compound, symmetry, system, theory, remark, result
SiC (silicon carbide), F-43m, "Sn_Si at the (111) CTB, a rotation twin, charge 0", DFT-r2SCAN, not checked against measurements, "ΔE_seg (site adjacent to the fault plane, nearest position, negative = segregation favored) -0.043 eV; change in fault energy per 1% of sites, estimated for a dilute random solid solution 0.1 mJ/m²"
Ru (ruthenium metal), P6_3/mmc, C interstitial at the (10-12) CTB, DFT-r2SCAN, not checked against measurements, "E_seg at the most favorable fault site, negative for attraction to the fault -0.854 eV"
Rh (rhodium metal), Fm-3m, Co_Rh at the (111) CTB, PBEsol on r2SCAN geometries, not checked against measurements, "ΔE_seg (site adjacent to the fault plane, nearest position, negative = segregation favored) -0.061 eV; E_seg at the most stable site near the fault, negative for binding -0.034 eV"
InN (indium(III) nitride), P6_3mc, "germanium on the indium site at the (10-10) inversion domain boundary (IDB*), charge +1", DFT-r2SCAN, not checked against measurements, "ΔE_seg (site adjacent to the fault plane, nearest position, negative = segregation favored) -0.020 eV; E_seg at the most stable site near the fault, negative for binding -0.170 eV"
Cu, Fm-3m, interstitial N at the extrinsic stacking fault on (111), PBEsol on r2SCAN geometries, not checked against measurements, "E_seg at the most favorable fault site, negative for attraction to the fault -0.149 eV"
GaP (gallium(III) phosphide), F-43m, "indium replacing gallium at the intrinsic stacking fault on the (111) plane, charge 0", HSE06 on r2SCAN geometries (VASP), not checked against measurements, "ΔE_seg (site adjacent to the fault plane, nearest position, negative = segregation favored) -0.039 eV"
CdTe (cadmium telluride), F-43m, "Cu interstitial at the (111) ISF, charge +1", HSE06 on r2SCAN geometries, not checked against measurements, "minimum segregation energy over sites in the planar fault, for the side of the polar fault on which the defect has the lower energy, negative if bound to the fault -0.014 eV"
InAs (indium(III) arsenide), F-43m, "Zn substituting for In at the (110) antiphase boundary, after sliding sideways from the ideal structure, charge -1", HSE06 on r2SCAN geometries, not checked against measurements, "ΔE_seg (site adjacent to the fault plane, nearest position, negative = segregation favored) 0.134 eV; E_seg at the most stable site near the fault, negative for binding -0.021 eV"